- Zr2AuGe2 (P4/mbm), (100)-oriented surface, t_film = 10.2 Å: HISS work function 3.64 eV
- CaNi2Ga (P63/mmc), (10-10)-oriented surface, t_film = 3.5 Å: vdW-DF3-opt1 work function 3.29 eV
- CaLa2Ag6 (P6/mmm), (10-10)-oriented surface, t_film = 14.3 Å: DFT (PBEsol) surface energy 1.07 J/m2
- YbPdTl (P31m), In substituting for Tl (InTl), 1 in every 9 substituted: DFT-LDA (remark: doubtful: it includes the strain energy of another functional's geometry) substitution energy -0.32 eV
- CaTiIrGa (F-43m): HSE06 hybrid DFT volume 16.5 Å³/atom
- Bi2Si3O8Br (P1), far pair: r2SCAN meta-GGA shortest distance between the two Br atoms 5.141 Å
- KOsOBr4, sheet: r2SCAN meta-GGA lattice constant a 3.682 Å, lattice constant b 7.802 Å, height between the outermost atoms 3.580 Å
- MgSc3Fe2 (P4/mmm), (110)-oriented surface, t_film = 11.0 Å: r2SCAN meta-GGA mean distance to the nearest neighbour 2.705 Å, distance between the film's outermost nuclei 9.794 Å, shortest distance between two atoms 2.588 Å
- ScAuCuGa (F-43m), Pd substituting for Cu, 1 in 8: HSE06 hybrid DFT substitution energy -1.02 eV
- Cd3Zn2Se2Te3 (Imm2), (100) surface, 8.7 Å film: HSE12s computed smallest direct gap 2.159 eV
- HfNbSn (I4/mmm), (001)-oriented surface, t_film = 15.2 Å: DFT (PBEsol) density of states within about 0.2 eV of the Fermi level 0.525 states/eV per atom
- Pt2AgB (R3m): PET-MAD-S 1.6 (machine-learned potential) volume 14.5 Å³/atom
- Mn3Co2 (C2/c), (001)-oriented surface, t_film = 8.7 Å: optPBE-vdW (remark: doubtful) work function 4.59 eV
- Mg2Au9 (C2/m), (001)-oriented surface, t_film = 18.7 Å: r2SCAN meta-GGA work function 4.83 eV
- Nb2PtSi2 (P4/mbm), neutral missing Nb atom (VNb), 30 atoms per supercell, pure elements as reference: vdW-DF2 (remark: doubtful: it includes the strain energy of another functional's geometry) formation energy 0.09 eV
- LaScAl2O6 (Imm2), (100) surface, 5.3 Å film: DFT (PBEsol) (remark: doubtful: the cells may differ in a second way, such as a distortion that only some of them made, so their differences needn't come from the stated change) electron affinity 1.83 eV
- Mg2ScPd (F-43m): DFT (PBEsol) elastic constant C44 42.65 GPa, Poisson's ratio (Hill average) 0.342, longitudinal speed of sound in a polycrystal 4.960 km/s, transverse speed of sound in a polycrystal 2.430 km/s, elastic Debye temperature 307.6 K
- ThOsSi3 (I4mm), Ge substituting for Si (GeSi) (5-fold site), x_Ge = 6.67%: r2SCAN meta-GGA density of states within about 0.4 eV of the Fermi level 0.335 states/eV per atom
- Rh2InSn (I4/mmm), (100)-oriented surface, t_film = 8.7 Å: SCAN+rVV10 work function 4.75 eV
- beta-cobalt pyroarsenate: r²SCAN+rVV10 (remark: doubtful) mean electron effective mass 7.71 m_e
- MgY2Te4 (C2/m), (010)-oriented surface, t_film = 8.5 Å: r2SCAN meta-GGA ionization energy 5.86 eV
- TaWSi4 (P4/mmm), (110) surface, 6.8 Å film: r2SCAN meta-GGA mean distance to the nearest neighbour 2.570 Å, distance between the film's outermost nuclei 4.628 Å, shortest distance between two atoms 2.486 Å
- MgLu2TiO6 (P21/c), neutral Li interstitial (Li_i), 40 atoms per supercell, pure elements as reference: PET-OMat-S (machine-learned potential) formation energy 0.52 eV
- LaSc2Ga2 (I4/mmm), neutral Ga antisite on the La site (GaLa), 25-atom supercell: r²SCAN+rVV10+SOC density of states within about 0.4 eV of the Fermi level 0.965 states/eV per atom
- Ca3Ga3Si (P-1): r²SCAN+SOC density of states within about 0.4 eV of the Fermi level 0.462 states/eV per atom
- Rb2AgCl7 (C2/m), (010) surface, 13.7 Å film: r2SCAN meta-GGA electron affinity 6.34 eV
- Au3Ag2 (P4/m): r2SCAN meta-GGA density of states within about 0.4 eV of the Fermi level 0.246 states/eV per atom
- ZrTa4Nb3N8 (P3m1), C substituting for N (CN) (site 7 of 8), x_C = 4.17%: DFT (PBEsol) density of states within about 0.4 eV of the Fermi level 0.275 states/eV per atom
- CaGeO3 (calcium metagermanate) (R-3), (11-20)-oriented surface, t_film = 5.2 Å: DFT-LDA computed band gap 3.02 eV
- InAl4As3Sb2 (C2), (100)-oriented surface, t_film = 18.8 Å: DFT (PBEsol) computed smallest direct gap 0.699 eV
- Ca8BiSb5 (I-4): SCAN density of states within about 0.4 eV of the Fermi level 0.584 states/eV per atom
- NbMo8 (I4/mmm), (110)-oriented surface, t_film = 13.3 Å: DFT-LDA (remark: doubtful: it includes the strain energy of another functional's geometry) surface energy 3.35 J/m2